Simulation summary

At the r2SCAN with spin–orbit coupling level, Na₄Sc₃InS₈ (space group R3̄m) shows a r2SCAN gap with the coupling of 1.68 eV.

According to r2SCAN with spin–orbit coupling, C₁₅H₁₄BrNO₂ (space group P1̄) has a r2SCAN gap with the coupling of 3.30 eV.

According to r2SCAN with spin–orbit coupling, C15H17FN2O2 (space group P-1) has a r2SCAN gap with the coupling of 3.30 eV.

According to r2SCAN with spin–orbit coupling, SrScO(BO₃) (space group Pnma) has a r2SCAN gap with the coupling of 4.61 eV.

According to r2SCAN with spin–orbit coupling, KPaSe₂S (space group P4/mmm) has a r2SCAN gap with the coupling of 0.80 eV.

According to r2SCAN with spin–orbit coupling, BiScSe3 (space group P21/m) has a r2SCAN gap with the coupling of 0.63 eV.

At the r2SCAN with spin–orbit coupling level, Cs3Ga3V4O16 (space group P-1) shows a r2SCAN gap with the coupling of 3.19 eV.

At the r2SCAN with spin–orbit coupling level, KNaHfF6 (space group P-31c) shows a r2SCAN gap with the coupling of 8.07 eV.